Crystal & Symmetry & Case & Functional & Remark & Result \\
\hline
dissociation of adsorbed AlCl3 into adsorbed AlCl2 and Cl on Ir(111) & - & - & harmonic transition-state theory on rev-vdW-DF2 & this method missed its lab check on barriers & log10 of the forward rate coefficient in s⁻¹ at 200 °C 9.5; log10 of the forward rate coefficient in s⁻¹ at 300 °C 10.1; log10 of the forward rate coefficient in s⁻¹ at 400 °C 10.5; log10 of the reverse rate constant in s⁻¹ at 300 °C, per site at unit coverages 9.5; base-10 logarithm of the reactive sticking coefficient at 300 °C 0.0 \\
monoclinic HfO$_2$ & - & S$_{O}$–Si$_{Hf}$, charge 0, at a 4-fold site of O, C1 symmetry, local vibrational mode: the only one, mainly a stretch of O-Si & r²SCAN & may lie within the host's longitudinal optical band & fraction of the mode's kinetic energy on one O atom 1.67 Å from the defect Si atom 0.63; fractional contribution of the defect's silicon atom to the kinetic energy of the mode 0.21 \\
amorphous In-Ga-Zn oxide (In:Ga:Zn = 4:2:3) & - & Zn atom (bonded to 4 O at 1.95 to 2.01 Å), defect-free, quenched sample 1 & HSE06 on r2SCAN geometries & such values missed their lab check; a learned potential made the glass & ⁶⁷Zn quadrupolar coupling constant C_Q 9.9 MHz \\
Ba2Nb5O9 & P4/mmm & r2SCAN structure & r²SCAN & - & areal ballistic conductance for transport normal to the (001) plane 0.0731 ×10¹⁵ S/m²; areal ballistic conductance for transport normal to the (100) plane 0.316 ×10¹⁵ S/m²; areal ballistic conductance for transport normal to the (110) plane 0.291 ×10¹⁵ S/m²; areal ballistic conductance for transport normal to the (101) plane 0.299 ×10¹⁵ S/m²; areal ballistic conductance for transport normal to the (111) plane 0.285 ×10¹⁵ S/m² \\
second transition state in the aqueous cleavage of the Si-O bond of Si(OH)F2-OSiH3 (a cluster model of SiO2) by F⁻ with NH4⁺ & - & 3 further explicit waters, etchant at 1 mol/L, its parts already together, associative path; at this point: Si-O forms & B3LYP-D4/C-PCM & - & internuclear distance of the scissile Si–O bond to the leaving group 1.665 Å; magnitude of the imaginary wavenumber 64 cm-1; Si-O distance (forming bond) 2.804 Å; ∠(forming bond, bond to LG) 177 degrees \\
gaseous SiHMe2⁺ & - & singlet, cation of: hydridodimethylsilicon & ωB97X-D3(BJ) & - & ZPE 2.199 eV \\
amorphous In-Ga-Zn-O (In:Ga:Zn = 1:3:6) & - & Ga atom (neighbours O at 1.82, 1.89 and 1.90 Å; H at 1.55 Å; nearest metal Zn at 2.90 Å; 1.55 Å from the defect) at an O vacancy holding one H (charge +1; as H on metal; the missing O was bonded to 2 Ga and 1 Zn; nearest metals Ga at 1.8 Å, Zn at 2.3 Å, Ga at 2.3 Å, Zn at 3.1 Å and Ga at 3.1 Å) & r2SCAN ΔSCF & not checked against measurements; a learned potential made the glass; without the cell's charged background, about 0.2 eV higher per unit of positive charge & ΔE$_B$(Ga 2p) with respect to the pristine-film Ga average -0.12 eV \\
Mn–Ag pair (neutral atoms, isolated) & - & lowest electronic state found, relative to the separate atoms & scalar-relativistic MP2 & not checked against measurements & interatomic potential at 1.3 Å 35.88 eV; interatomic potential at 1.4 Å 23.98 eV; interatomic potential at 1.5 Å 15.77 eV; interatomic potential at 1.6 Å 9.951 eV; interatomic potential at 1.8 Å 3.516 eV; interatomic potential at 2 Å 0.627 eV \\
gaseous WI6 & - & name: tungsten hexaiodide & ωB97M-V//ωB97X-D3(BJ) & - & contribution of tungsten 5d atomic orbitals to the molecular orbital holding the excess electron in the relaxed anion 62 %; contribution of iodine 5p atomic orbitals to the molecular orbital holding the excess electron in the relaxed anion 37 %; r$_{rms}$ (added-electron orbital, anion at its optimized geometry) 2.1 Å \\
gaseous HfCl4 in the saturated vapor over solid HfCl4 & - & chain structure, space group P2/c, 2 formula units per primitive cell & rev-vdW-DF2 & this method missed its lab check on differences between like compounds; melting and decomposition are ignored; this functional's sublimation energies depend on the pseudopotentials & vapour-phase mole fraction at the temperature where the vapour pressure reaches 1 Torr 1 \\
B/P co-doped amorphous silica (3 B and 2 P per 14 Si, Si$_{28}$B$_6$P$_4$O$_{75}$ supercell) & - & reaction P=O + H2O → P(OH)-OH of one molecule with one P=O bond, at one 1.45 Å bond picked as typical, with the attacked P bonded to O at 1.45, O at 1.56, O at 1.57 and O at 1.61 Å, and the double bond's O to 1 P & rev-vdW-DF2 on r2SCAN+rVV10 geometries & the same calculation in r2SCAN+rVV10 missed its lab check on reaction energies; the glass is a bond-switching model & E(product) − E(empty glass) − E(free molecule) -0.10 eV \\
model 2 of the a-SiO$_2$/a-InGaZnO$_4$ interface with a nearby O vacancy and added F & - & 5.7 Å into the amorphous SiO2 from interface 2 & HISS & one site in one model; one charge is only metastable; the same calculation in HSE06 missed its lab check & defect level (+1/0) above E$_V$ of a-InGaZnO$_4$ 4.28 eV; defect level (+1/-1) above E$_V$ of a-InGaZnO$_4$ 4.37 eV; defect level (0/-1) above E$_V$ of a-InGaZnO$_4$ 4.46 eV \\
Nb2B3 & Cmcm & r2SCAN structure, axes c < a < b & r2SCAN + spin-orbit coupling & - & a-axis ρ₀λ figure of merit in the constant-mean-free-path approximation 10.8 ×10⁻¹⁶ Ω m²; ρ₀λ product along b (constant mean free path approximation) 14.6 ×10⁻¹⁶ Ω m²; ρ₀λ product along c (constant mean free path approximation) 8.63 ×10⁻¹⁶ Ω m²; constant-mean-free-path ρλ (harmonic mean over the three principal axes) 10.8 ×10⁻¹⁶ Ω m² \\
atomic O adsorbed on N/Ti-terminated TiN(100) & - & - & optB88-vdW//rev-vdW-DF2 & the same calculation in rev-vdW-DF2 missed its lab check & formation energy w.r.t. H$_2$O(g) + H$_2$(g) -0.82 eV \\
α-quartz SiO$_2$ & P3$_2$21 & As$_{Si}$–H$_{i}$, charge +1, spin 1/2, about C1 symmetry, nucleus: Si with 4 O at 1.60 to 1.65 Å, 3.19 Å from the atom with the most spin & HSE & this charge is never the stable one; the isotropic part lacks core polarization & ²⁹Si HFC A$_{xx}$ (principal value of smallest magnitude) -13.8 MHz; median-magnitude eigenvalue of A(²⁹Si) -13.9 MHz; largest-magnitude principal value of the ²⁹Si hyperfine tensor -18.4 MHz \\
clean C54 TiSi$_2$(001) versus amorphous SiO$_2$ with 4.1 OH groups per nm² & - & initial uptake of tricarbonyl(trimethylenemethane)ruthenium after the inhibitor (dimethylamino)trimethylsilane (100 Pa; a layer with a one-molecule gap in each cell wherever it stays), precursor at 10 Pa & transition-state theory on rev-vdW-DF2//r2SCAN+rVV10 (no better than guessing on published processes) & this method missed its lab check on sticking probabilities; first steps on ideal surfaces, not a film's selectivity; one patch of a glass that a learned potential made; the reference surface relaxed to a lower form; the slab has a lower form; this approach missed its lab check on selectivity; uptake on SiO2 is rough; uptake on TiSi2(001) is rough & log10 of the uptake rate ratio, TiSi$_2$(001) versus SiO$_2$, 150 °C 20.2 \\
Si(100)-p(2×2) (clean, buckled dimers) & - & C atom (bonded to O and 2 C, and to Si of the surface) of intact adsorbed acetylacetone (enol), coverage 0.85 per nm² & r2SCAN on r2SCAN+rVV10 geometries & at best metastable, as a reacted form is lower & ground-state q$_{Bader}$(C) -0.10 e; Bader charge of C with the core hole (hole charge included) -0.86 e; adsorbate's uptake of Bader electrons in response to core ionisation (overstates the charge transfer) 0.36 \\
third intermediate in the aqueous cleavage of the Si-N bond of Si(NH2)2F-NHSiH3 (a cluster model of silicon nitride) by water (helped by ethylenediamine) & - & 3 further explicit waters, etchant at 1 mol/L, associative path; at this point: adduct & B3LYP-D4/C-PCM & - & internuclear distance of the scissile Si–N bond to the leaving group 2.002 Å; new Si–O bond length 1.686 Å; angle between the newly formed bond and the leaving-group bond 86 degrees \\
acid dissociation [Ge(H$_2$PO$_4$)(OH)$_3$(H$_2$O)] ⇌ [Ge(HPO$_4$)(OH)$_3$]⁻ + H$_2$O + H⁺ in aqueous solution & - & ligand, in any protonation state: phosphate & r2SCAN-D4/SMD//B3LYP-D4 with no outer waters and a literature proton hydration energy & the same calculation in ωB97M-V/SMD missed its lab check; the method's mean absolute error on like measurements is 4.0 log units & pKa value at 25 °C -0.3 \\
ScFCl2⁻(g) → ScCl2⁻(g) + F(g) & - & - & ωB97M-V//ωB97X-D3(BJ) & not checked against measurements & D(0 K) 6.71 eV \\
Mn–Br pair (neutral atoms, isolated) & - & lowest electronic state found & scalar-relativistic r2SCAN & - & E(HOMO) at a distance of 2 Å -4.42 eV \\
removal of one iodine atom from an isolated AsI$_2$ molecule to leave AsI & - & - & PBE0-D3(BJ)//ωB97X-D3(BJ) & not checked against measurements & bond cleavage energy at 0 K 2.07 eV \\
reaction W((CH3)3CN)2(N(CH3)2)2(g) → W(s) + 3/2 CH3C(CH2)CH3(g) + 2 CH3NCH2(g) + 2 HCN(g) + 3 H2(g) & - & - & optB88-vdW//rev-vdW-DF2 & this method missed its lab check, putting depositions too far uphill & electronic energy change of the reaction, ΔE 7.51 eV; Gibbs reaction energy at 200 °C, all gases at 1 bar each 1.16 eV; Gibbs reaction energy at 300 °C, all gases at 1 bar each 0.06 eV; Gibbs reaction energy at 400 °C, all gases at 1 bar each -1.06 eV \\
gas-phase reaction [Ga(SMe)3]2 → 2 Ga(SMe)3 & - & - & r2SCAN-D4//PBE0-D3(BJ) & not checked against measurements & ΔH_298K of dissociation 116.9 kJ mol⁻¹ \\
RuO$_2$(110), starting from the clean surface, with 3.4 O per nm² each exchanged for 2 Cl & - & reaction O(surface) + 2 HCl(g) → 2 Cl(surface) + H2O(g), 1.18 nm² cell & r2SCAN+rVV10 & not checked against measurements; its electronic state is in doubt & mean ΔE$_{rxn}$ from zero up to this coverage -2.20 eV; mean reaction energy between 0.9 nm⁻² and this coverage -2.13 eV \\
gas-phase reaction Sc(hmds)3 → Sc(hmds)2 + hmds & - & hmds: bis(trimethylsilyl)amido & a collision-limit estimate on r2SCAN-D4//PBE0-D3(BJ) & not checked against measurements & log10 of the upper limit to the high-pressure-limit rate constant (s⁻¹) at 200 °C -25.9; log10 of the upper limit to the high-pressure-limit rate constant (s⁻¹) at 300 °C -17.4; log10 of the upper limit to the high-pressure-limit rate constant (s⁻¹) at 400 °C -11.5 \\
(0001) face of wurtzite-structure ZnO after hydroxylation, carrying 5.6 OH bridges per nm² & - & surface O atom (bonded to 2 H and Zn; donating an H bond to O, donating an H bond to S; 0.6 Å above the adsorbate-free surface's top heavy atom) beside reacted EtSH (split into C2H5S (on Zn) and H (on O)), coverage 0.92 per nm² & r2SCAN+rVV10 & the slab has an unscreened polarization field; other products may be lower & smallest bond length d(O–H) 0.99 Å; max. O-H bond distance 1.00 Å; bond length d(O-Zn) 2.05 Å; H···O hydrogen-bond length (as donor) 1.67 Å; H···S hydrogen-bond length (as donor) 2.18 Å \\
cyclo[CCCHCHCH]* → CHCHCHCC* on Si-terminated CoSi$_2$(111) & - & - & RPBE//rev-vdW-DF2 & - & activation energy (E$_a$) relative to the adsorbed reactant state 1.55 eV \\
Rh(cyclo[C(CHCH3)CHCHCHCH])(cod) adsorbed on Rh(111) & - & cod: 1,5-cyclooctadiene & rev-vdW-DF2 & some starts fell apart, so it may be short-lived & shortest adsorbate-surface Rh-Rh bond length 2.53 Å; smallest bond length between C of the adsorbate and Rh of the surface 2.08 Å; largest C-C bond length inside the adsorbate 1.55 Å; longest Rh-C bond length in the adsorbate 2.24 Å \\
gas-phase ion-pair formation e⁻ + Ni(CO)2(py) → Ni(CO)(py)⁻ + CO⁺ + e⁻ & - & py: pyridine & ωB97M-V//ωB97X-D3(BJ) & not checked against measurements; the double hybrid and the other functionals disagree & thermochemical threshold E$_{th}$(0 K) 14.71 eV \\
famatinite Cu3SbS4 & I-42m & r2SCAN structure & r2SCAN + spin-orbit coupling + Boltzmann transport with a constant mean free path & the same calculation in r2SCAN missed its lab check; it has a gap, or nearly one, in some functional, so may be no metal; the mean Hall coefficient's sign depends on the scattering that is assumed & weak-field ordinary Hall coefficient at 295 K with the magnetic field along the a axis 22.8 ×10⁻¹⁰ m³/C; initial slope dρ_H/dB of the ordinary Hall resistivity at 295 K for B ∥ c (negative if electron-like) -9.05 ×10⁻¹⁰ m³/C; ordinary Hall coefficient R$_0$ in the weak-field limit at 295 K, averaged over directions (negative for electron-like carriers) 12.2 ×10⁻¹⁰ m³/C \\
amorphous In-Ga-Zn-O (In:Ga:Zn = 5:1:6) & - & Zn atom (bonded to 5 O at 1.95 to 2.29 Å), defect-free, quenched sample 3 & LAK on r2SCAN geometries & such values missed their lab check; a learned potential made the glass & ⁶⁷Zn quadrupolar coupling constant C_Q 21.2 MHz \\